HSE06 on r2SCAN geometries run on a-InGaZnO4 cooled at a rate of 270 × 10¹² K/s, O atom (bonded to 2 In and 2 Zn at 1.97 to 2.21 Å), pristine, quenched model 4 (remark: such values missed their lab check; a learned potential made the glass) finished: quadrupole coupling C_Q of ¹⁷O = 3.02 MHz